compound, space group, functional, volume [Å³ per atom]
Hf3 Sb2 W3, R32, PET-OMAD-S (machine-learned potential), 18.3